Calculated properties

Formula & Space group & Theory & Result \\
\hline
Ba2YCu3O6F & Pmmm & r2SCAN+U & field gradient Vzz (Ba) 13.0 ×10²¹ V/m²; field gradient's asymmetry (Ba) 0.07; quadrupole coupling size (Ba) 73.9 MHz; highest NQR line (Ba) 37.0 MHz; field gradient Vzz (Y) 2.16 ×10²¹ V/m²; field gradient's asymmetry (Y) 0.33 \\
ScMnFe4 & F-43m & r2SCAN meta-GGA & field gradient Vzz (Sc) 0.00 ×10²¹ V/m²; field gradient Vzz (Mn) 0.00 ×10²¹ V/m²; field gradient Vzz (Fe) -5.51 ×10²¹ V/m²; field gradient's asymmetry (Fe) 0.00 \\
C7H7CoNO6 & C2/c & r2SCAN+rVV10 & field gradient Vzz (N) -7.36 ×10²¹ V/m²; field gradient's asymmetry (N) 0.22; quadrupole coupling size (N) 3.64 MHz; highest NQR line (N) 2.93 MHz; field gradient Vzz (Co) -11.9 ×10²¹ V/m²; field gradient's asymmetry (Co) 0.33 \\
CaMg4Sn2 & P42/mnm & r2SCAN meta-GGA & field gradient Vzz (Ca) 0.34 ×10²¹ V/m²; field gradient's asymmetry (Ca) 0.50; quadrupole coupling size (Ca) 0.336 MHz; highest NQR line (Ca) 0.070 MHz; field gradient Vzz (Mg) 0.73 ×10²¹ V/m²; field gradient's asymmetry (Mg) 0.57 \\
CoAu2(CN)8·8H2O & P-1 & r2SCAN+rVV10 & field gradient Vzz (Co) -16.4 ×10²¹ V/m²; field gradient's asymmetry (Co) 0.20; quadrupole coupling size (Co) 166 MHz; highest NQR line (Co) 35.5 MHz \\
Fe14CoNi & Cmmm & r2SCAN meta-GGA & field gradient Vzz (Co) 3.23 ×10²¹ V/m²; field gradient's asymmetry (Co) 0.21; quadrupole coupling size (Co) 32.8 MHz; highest NQR line (Co) 6.99 MHz; field gradient Vzz (Ni) 1.58 ×10²¹ V/m²; field gradient's asymmetry (Ni) 0.34 \\
Rb3Zn2MnF9 & P-3m1 & r2SCAN+U & field gradient Vzz (Zn) 0.07 ×10²¹ V/m²; field gradient's asymmetry (Zn) 0.07; quadrupole coupling size (Zn) 0.207 MHz; highest NQR line (Zn) 0.062 MHz; field gradient Vzz (Mn) -0.166 ×10²¹ V/m²; field gradient's asymmetry (Mn) 0.02 \\
Sr2CrSnO6 & C2/m & r2SCAN+U & field gradient Vzz (Sr) 3.42 ×10²¹ V/m²; field gradient's asymmetry (Sr) 0.80; quadrupole coupling size (Sr) 25.3 MHz; highest NQR line (Sr) 3.98 MHz; field gradient Vzz (Cr) -8.18 ×10²¹ V/m²; field gradient's asymmetry (Cr) 0.00 \\
TlBiPo2 & R-3m & r2SCAN+rVV10 & field gradient Vzz (Po) -1.46 ×10²¹ V/m²; field gradient's asymmetry (Po) 0.00 \\
CeRhAsN & P4/nmm & r2SCAN meta-GGA & field gradient Vzz (Rh) 1.56 ×10²¹ V/m²; field gradient's asymmetry (Rh) 0.00; field gradient Vzz (As) -4.13 ×10²¹ V/m²; field gradient's asymmetry (As) 0.00; quadrupole coupling size (As) 31.0 MHz; highest NQR line (As) 15.5 MHz \\
Mn3FeAs4 & P2/m & r2SCAN meta-GGA & field gradient Vzz (Fe) -6.05 ×10²¹ V/m²; field gradient's asymmetry (Fe) 0.83 \\
AgCu2TiS4 & I-42m & r2SCAN meta-GGA & field gradient Vzz (Ag) 1.31 ×10²¹ V/m²; field gradient's asymmetry (Ag) 0.00; field gradient Vzz (Cu) 0.70 ×10²¹ V/m²; field gradient's asymmetry (Cu) 0.00; quadrupole coupling size (Cu) 3.71 MHz; highest NQR line (Cu) 1.85 MHz \\